Calculated properties

NaCaP(10-10) slab [P-62m]; DFT (r2SCAN); γ_surf: 0.79 J m⁻²
Ag2MgSiS4(230) slab [Pc]; r2SCAN+rVV10 (remark: perhaps lowered by a distortion); γ_surf: 0.54 J m⁻²